Computed values

the transition state for diffusion of O into the Al/Ir-terminated IrAl(110) surface (the most weakly bound atom of an adsorbed layer of 5.9 O atoms/nm² (3 per cell), with the others left on the surface, between its most stable site up to 2.15 Å deep and that 2.15 to 4.3 Å deep) was studied in rev-vdW-DF2 (remark: the saddle leads to a state with another adatom moved), where its vertical position of O above the clean surface's outermost atoms equals -2.30 Å, its d_min(O–Al) equals 1.77 Å, its d_min(O–Ir) equals 2.00 Å, its shortest distance from this oxygen atom to another oxygen atom of the layer equals 3.12 Å and its partial charge on O from Bader analysis equals -1.34 e.
The scandium–vacancy complex (Sc_Ga–V_N) in wurtzite GaN (P63mc) (charge -1, spin 1, about Cs symmetry, nucleus: Sc with 3 N at 2.11 to 2.13 Å, part of the defect and with the most spin) was studied in r2SCAN on HSE06 geometries (remark: not checked against measurements; the ground state is unsure; the sign means little, as η is near 1), where its ⁴⁵Sc quadrupolar coupling constant C_Q equals -9.36 MHz.
An In atom (neighbours O at 2.09, 2.14, 2.18, 2.23 and 2.24 Å; nearest metal Zn at 2.96 Å; 5.12 Å from the defect) at an O vacancy with one H 3.5 Å away (charge 0; as H on metal; the missing O was bonded to 1 Ga and 3 Zn; the metals nearest to the vacant site are Zn at 1.6 Å, Zn at 2.0 Å, Zn at 2.0 Å, Zn at 2.2 Å and Zn at 3.2 Å) in amorphous phase of In-Ga-Zn-O with 2:1:3 cation stoichiometry was studied in LAK on r2SCAN geometries (remark: not checked against measurements; a learned potential made the glass; the isotropic part lacks core polarization; this form is never the stable one in HSE06), where its ¹¹⁵In hyperfine tensor average (A_xx + A_yy + A_zz)/3 equals 85.0 MHz, its A_min(¹¹⁵In) (hyperfine principal value of smallest magnitude) equals 83.0 MHz, its second-strongest principal hyperfine coupling to the indium-115 nucleus equals 83.0 MHz and its ¹¹⁵In hyperfine interaction along the principal axis of strongest coupling equals 88.0 MHz.
Within DD-PBE0 on HSE06 geometries, the hafnium–hydrogen complex (Hf_Al–H_i) in wurtzite AlN (charge -1, spin 1/2, about C1 symmetry, nucleus: Al with 4 N at 1.87 to 1.90 Å, 5.38 Å from the atom with the most spin) is found to have a ²⁷Al quadrupolar coupling constant of 2.52 MHz and a net spin within the atom's Voronoi cell of 0.009 electrons.
Pd at the Ru/TiN coincidence phase boundary, (0001) plane of Ru against the N-terminated (111) plane of TiN (one solute atom per 1.01 nm², matched at 16:13 surface cells, rotated by 13.9°, TiN strained by 0.3% and 0.3%) was studied in DFT-r2SCAN (remark: this method missed its lab check; an idealized interface, with no sites tried inside the TiN), where its Δ(2γ_int) per solute atom in the Rice-Wang model, solute on the TiN fracture surface (negative = embrittling) equals 0.85 eV and its change in work of separation per unit area, solute on the TiN fracture surface equals 0.13 J/m2.
Within DFT-HSE06, a silicon vacancy (V_Si) in the vicinity of the Si(001)-HfO2 interface (3.0 Å into the Si from interface 2, the lower (001) face of Si against HfO2, at a site bonded to 4 Si) (remark: one site in one model; a broken-symmetry spin state) is found to have a net spin moment, q = 0 of 0.00 Bohr magnetons, a shortest Si···Si separation across the vacancy, charge state 0 of 2.61 Å and a largest atomic Hirshfeld spin population, on Si, charge state 0 of -0.56 Bohr magnetons.
The etch step CH3F(g) → CH3 (on 1 Zr) + F (on 1 Zr) (CH3F breaking its C-F bond) on adsorbate-free ZrN(100) (1.36 nm² cell) was studied in transition-state theory on RPBE//r2SCAN+rVV10 (remark: not checked against measurements), where its log10 r (r in s⁻¹ per free site) from the gas phase at 1 Torr, 25 °C equals -3.9, its log10 r (r in s⁻¹ per free site) from the gas phase at 1 Torr, 250 °C equals -0.8 and its log10 r (r in s⁻¹ per free site) from the gas phase at 1 Torr, 600 °C equals 1.1.
Within harmonic transition-state theory on RPBE//rev-vdW-DF2, Al(C2H5)3(ads) → Al(C2H5)2(ads) + C2H5(ads) on CoAl(110) (Al/Co termination, Al precoverage 14.3 nm⁻²) (0.91 nm² cell) (remark: an adsorbed state may be short-lived; it may split as it lands; the saddle has no imaginary mode on a rigid slab; may be too fast, as any rise to the separated fragments isn't counted) is found to have a decadic logarithm of the forward rate coefficient in s⁻¹ at 200 °C of 12.9, a decadic logarithm of the forward rate coefficient in s⁻¹ at 300 °C of 12.8 and a decadic logarithm of the forward rate coefficient in s⁻¹ at 400 °C of 12.8.
F_S in freestanding 1L MoS2 (2H phase, biaxial strain ε = +4%) was studied in r2SCAN+rVV10, where its preferred charge state when the Fermi level lies at the middle of the band gap equals 0.00 e.
Within r2SCAN with half a core hole, an O atom (neighbours Zn at 1.87 Å (which has 3 O), Zn at 2.06 Å (4 O), In at 2.23 Å (5 O), In at 2.30 Å (5 O); 3.11 Å from the defect) at an O vacancy (charge +2; the missing O was bonded to 2 In and 2 Zn; nearest metals Zn at 2.3 Å, In at 2.3 Å, In at 2.4 Å, Zn at 2.9 Å and Zn at 3.2 Å) in amorphous In-Ga-Zn oxide (In:Ga:Zn = 1:1:2) (1 eV broadening, energy scale calibrated to ZnO's measured peak) (remark: not checked against measurements; a learned potential made the glass; includes a lasting rearrangement of the glass) is found to have a σ_peak (O K-edge absorption, 1st of 4 peaks) of 1.35 Mb, an absolute height of the 2nd of 4 peaks in the oxygen K-edge absorption spectrum of 0.93 Mb, an oxygen K-edge X-ray absorption cross section at peak 3 of 4 of 0.84 Mb and a cross section at the 4th of 4 maxima in the O K-edge XANES of 0.47 Mb.
A bromine interstitial in cubic Al (Fm-3m) (under 1 bar of Br2, if no compound forms) was studied in DFT-r2SCAN (remark: not checked against measurements; the small cell strains the interstitial, raising its energy), where its log10 of the equilibrium concentration of dissolved Br in atoms per host atom at 100 °C equals -70.9, its log10 of the equilibrium concentration of dissolved Br in atoms per host atom at 400 °C equals -41.3 and its log10 of the equilibrium concentration of dissolved Br in atoms per host atom at 800 °C equals -27.6.
Within r2SCAN+rVV10, an O atom (bonded to H and C, and to Cu of the surface) of intact adsorbed tBuOH on pristine copper (111) substrate (coverage 1.14 per nm²) is found to have an O-H bond distance of 0.97 Å, an O-C bond distance of 1.47 Å, a r(O_ads–Cu_surf) of 2.16 Å and a vertical position with respect to the top non-H surface atom prior to adsorption of 2.2 Å.
The band of the antisymmetric Si-N stretch of NH bonded to two Si (2 modes per cell) at the reacting site after the step N-H* + HfI4 → N-HfI3* + HI on β-Si3N4(0001) with surface densities of 6.0 nm⁻² for NH2 and 6.0 nm⁻² for NH (1.5 nm² cell) was studied in rev-vdW-DF2 (remark: such values missed their lab check in r2SCAN+rVV10; the product may have lower forms), where its intensity-weighted ⟨ν̃_harm⟩ equals 932 1/cm.
The band of the Ru-C stretch of CH bonded to two C and Ru (mixed with the skeletal bend at CH bonded to two C and Ru; the lower in wavenumber of 2 such; one mode per cell) at the reacting site after the step Ru(chd)(CO)3 → Ru(chd)(CO)2* + CO (chd = 1,3-cyclohexadiene) on hydroxylated α-Al2O3(0001) slab bearing 15.3 bridging OH per square nanometer of surface (1.4 nm² cell) was studied in rev-vdW-DF2 (remark: such values missed their lab check in r2SCAN+rVV10; the product may have lower forms), where its ν̃_harm equals 375 1/cm.
Within PBEsol on HSE06 geometries, the fluorine–gallium complex (F_O–Ga_Hf) in ordered Hf0.5Zr0.5O2 (Pc) (polar orthorhombic phase, Hf and Zr in alternate (001) planes, charge -1, spin 1/2, on the O site with 2 Hf and 1 Zr at a mean 2.11 Å, about C1 symmetry, nucleus: F with 1 Hf at 2.07 Å and 1 Zr at 2.20 Å, part of the defect, 2.54 Å from the atom with the most spin) (remark: this charge is never the stable one; in a test radical the isotropic part was over 25% off the all-electron value) is found to have an isotropic part of the fluorine-19 hyperfine coupling of 250 MHz and a ¹⁹F axial hyperfine parameter (A∥ − a_iso)/2 of 26.2 MHz.
Within DFT-r2SCAN, an O atom (bonded to 3 In; 2.55 Å from the defect) at an O vacancy holding two H (charge +2; as one H on metal and a hydroxyl; the missing O was bonded to 3 In and 1 Ga; nearest metals In at 2.1 Å, Ga at 2.2 Å, In at 2.2 Å, In at 2.5 Å and In at 3.4 Å) in amorphous ternary oxide containing indium and gallium in a mole ratio of 3 to 1 (remark: not checked against measurements; a learned potential made the glass; without the cell's charged background, about 0.2 eV higher per unit of positive charge; with the core hole its sign may differ) is found to have an initial-state O 1s core-level shift (CLS) from the mean O binding energy in the defect-free film of 0.02 eV and an initial-state O 1s core-level binding energy shift relative to the same atom in the defect-free structure of 0.47 eV.